surface reaction Al(N(CH3)2)2(ads) → Al(N(CH3)2)(ads) + N(CH3)2(ads) on RuAl(110) with Al/Ru termination / harmonic transition-state theory on RPBE//rev-vdW-DF2 / log10(k_f/s⁻¹) at 200 °C 11.1 / log10(k_f/s⁻¹) at 300 °C 11.7 / log10(k_f/s⁻¹) at 400 °C 12.2 / log10 k_b (s⁻¹ per site, unit coverages) at 300 °C 8.8
Cu(hfac)(vtms) adsorbed on Al-terminated θ-CuAl2(001) precovered with 1.6 hfac per nm², 1.83 nm² cell, hfac: hexafluoroacetylacetonate, vtms: vinyltrimethylsilane, SiC5H12 / rev-vdW-DF2 (remark: the surface itself rearranges; the layer rearranges into a higher form than its reference, and a lower one may exist) / net adsorbate charge (Bader partitioning of the electron density) -2.32 e / Δφ on adsorption -0.42 eV / highest-frequency harmonic mode of the adsorbate 3099 1/cm
gas-phase dissociative ionization e⁻ + V(NtBu)H3 → VH3 + NtBu⁺ (rearranged) + 2 e⁻ / r²SCAN-D4//ωB97X-D3(BJ) (remark: not checked against measurements; the double hybrid and the other functionals disagree) / thermodynamic energy threshold E_thr at 0 K 10.36 eV
α-Al2O3 [R-3c, #167], platinum on the aluminum site, charge -2, spin 1/2, about C1 symmetry, nucleus: Al with 6 O at 1.86 to 1.97 Å, 4.59 Å from the atom with the most spin / HSE06 hybrid DFT (remark: this charge is never the stable one) / ²⁷Al nuclear quadrupole coupling constant (NQCC) 1.73 MHz / η 0.46 / ∫(ρ↑ − ρ↓) dV over the atom's Voronoi cell 0.002 electrons / spin-up minus spin-down s occupation in the atom's PAW sphere 0.001 electrons / local p-channel spin population (PAW-sphere projection) 0.001 electrons
amorphous As2Se3, reaction As-Se + HCl → As-Cl + H-Se of one molecule with one As-Se bond, at one 2.43 Å bond picked for a low transition state and for a low product, with the attacked As bonded to 3 Se, and the leaving Se to 2 As at an angle of 88° to the bond, at the transition state / r²SCAN+rVV10 (remark: a learned potential made the glass; the highest of 2 saddles; a higher saddle may lie on the way) / Bader charge on the attacked As atom 0.63 e / QTAIM charge of the leaving Se atom -0.16 e / Bader charge of the chlorine from the molecule -0.63 e / net Bader charge on the transferring H 0.12 e
bare, unpassivated (100) TiN, Si atom (in Cl3Si; bonded to 3 Cl, and to Ti of the surface; one of 2 alike) of the adsorbed product of the step Si2Cl6 → SiCl3* + SiCl3* (SiCl3 = trichlorosilyl), at a coverage of 0.86/nm² / RPBE ΔSCF on r²SCAN+rVV10 geometries (remark: its lab check passed, but had no case like this; the product may have lower forms) / E_B(Si 2p3/2) (E_F = 0, calibrated to one experimental line) 101.83 eV
(101) surface of α-cristobalite SiO2 with 4.9 Q³ silanols/nm², band of the Hf-Cl stretch of Cl bonded to Hf (one mode per cell) at the reacting site after the step B-O-H* + HfCl4 → B-O-HfCl3* + HCl (earlier: BCl3 binds at O-H and loses Cl as HCl, then H2O replaces the grafted group's Cl with OH, releasing HCl (twice)), cell covering 1.6 square nanometres / DFT (PBEsol) (remark: such values missed their lab check in r2SCAN+rVV10; the product may have lower forms; less sure, as it couples to atoms that were held) / harmonic wavenumber 318 1/cm
beta-N4Si3, mercury on the silicon site, q = 0, S = 1, approx. Cs point group / DD-PBE0 on HSE06 geometries / spin population summed over all Hg atoms 0.12 electrons / spin population summed over all N atoms 1.86 electrons / spin population summed over all Si atoms 0.02 electrons
Sb-doped 2H-WS2 (P63/mmc) with 1% of S sites substituted (3.7×10²⁰ cm⁻³), periodically doped bulk layered solid, neutral dopants, cell held at the pristine r2SCAN+rVV10 size and shape, no spin-orbit interaction / LAK on r²SCAN+rVV10 geometries (remark: the same calculation in HSE06 missed its lab check) / conductivity effective mass of the undoped host with the same number of holes in the rigid-band model 0.692 m₀ / unscreened plasmon energy of the undoped host at matched hole density in the rigid-band approximation (RBA) 0.856 eV
reaction Mo(CO)* → Mo* + CO* on Mo/N-terminated β-Mo2N(001) / rev-vdW-DF2 (remark: an earlier saddle may be higher) / net Bader charge of the adsorbate at the transition state -0.74 e
O3PbZr [Pbam, #55], sulfur on the oxygen site, 4f site, 2 Zr neighbours at a mean 2.05 Å, elemental reservoirs / HSE06 hybrid DFT (remark: a lower state may be missing; not checked against measurements) / defect formation energy E^f for a mid-gap Fermi level 3.03 eV / favored charge state for the Fermi level at the gap center 0.00 e / formation energy in the 0 charge state with the Fermi level at the valence band maximum 3.03 eV / formation energy in the -2 charge state with the Fermi level at the valence band maximum 10.54 eV
the aqueous oxidation of the Ge-H bond of Ge(GeH3)3-H (a cluster model of germanium) by H2SO5, 3 further explicit waters, etchant at 1 mol/L, its parts already together, one-step oxidation / LC-ωPBE-D3(BJ)/SMD//B3LYP-D4 (remark: this method missed its lab check) / free energy of the pre-reaction complex with respect to the isolated reactants at 25 °C 24.4 kJ/mol / Gibbs free energy of the transition state (Ge–O and H–O formation, Ge–H and O–O cleavage) relative to the separated reactants at 25 °C 126.0 kJ/mol / ΔG_PC relative to isolated reactants (T = 25 °C) -375.2 kJ/mol
O vacancy near the interface of orthorhombic HfO2(100) on amorphous Al2O3, 4.6 Å into the orthorhombic HfO2 from interface 2, at a site bonded to 3 Hf, Fermi level at the VBM of orthorhombic HfO2, against O2 molecules / HSE06 hybrid DFT (remark: one site in one model; not checked against measurements) / defect formation energy in charge state +2 -1.12 eV / defect formation energy in charge state +1 2.50 eV / defect formation energy in charge state 0 6.60 eV / defect formation energy in charge state -1 12.07 eV / defect formation energy in charge state -2 17.22 eV
Pca2₁ HfO2 with 6.25% Ca on cation sites, compensated by vacancies on 3.12% of O sites, (001) film with ε_xx = ε_yy = -2% in the film plane, one Hf30Ca2O62 SQS supercell, homogeneous reversal, former spacer layers carrying the polarization afterwards and former polar layers acting as spacers / r²SCAN+rVV10 / volume per cation at the transition state 32.51 Å^3 / computed band gap E_g (at the transition state) 4.32 eV
amorphous oxide with a metal composition of In:Ga:Zn = 2:3:1, Ga atom (bonded to 4 O; 3.57 Å from the defect) at interstitial H (charge -1; as H on metal; nearest metals Zn at 1.7 Å, Zn at 2.0 Å, In at 2.4 Å, In at 2.8 Å and Ga at 3.6 Å) / LAK on r²SCAN geometries (remark: such values missed their lab check; a learned potential made the glass; usually not the lowest form at this charge; includes a lasting rearrangement of the glass; the sign means little, as η is near 1) / ⁷¹Ga quadrupolar coupling constant C_Q -12.8 MHz
otherwise H-covered Ge(001)-2×1, reaction Si3H8(g) → Si2H5* + SiH3* (dissociative adsorption; Si2H5 goes to the Ge atom and SiH3 to the Sn atom) at neighbouring atoms of two dimers in one row (bare Ge and bare Sn), 2.56 nm² cell / transition-state theory on RPBE//r²SCAN+rVV10 (remark: r2SCAN+rVV10 missed its lab check on barriers; a lower path may exist) / log10 of the reaction rate per free site in s⁻¹ from the gas at 1 Torr and 300 °C -9.4 / log10 of the reaction rate per free site in s⁻¹ from the gas at 1 Torr and 400 °C -8.0 / log10 of the reaction rate per free site in s⁻¹ from the gas at 1 Torr and 500 °C -7.0